Computed values

| formula | space group | case | theory | result |
|---|---|---|---|---|
| orthorhombic AlNi2Pt3 | Cmmm, No. 65 | - | PBEsol | theoretical band gap 0.00 eV |
| orthorhombic AlGa4N5 | Imm2, No. 44 | substitutional As on the N site (AsN) (next to 4 Ga), 1 in 25 | MACE-MPA-0+D3(BJ) (machine-learned potential) | energy of substitution 3.60 eV |
| monoclinic Pt2S2SeTe | P21/m, No. 11 | substitutional Br on the S site (BrS) (site 1 of 2), 1 in 8 | rev-vdW-DF2 | density of electronic states g(E) within roughly 0.4 eV on either side of the Fermi level 0.353 states/eV per atom |
| cubic Rh | Fm-3m, No. 225 | substitutional Sc (ScRh), 1 in 27 | SOGGA11 | density of electronic states g(E) within roughly 0.4 eV on either side of the Fermi level 1.389 states/eV per atom |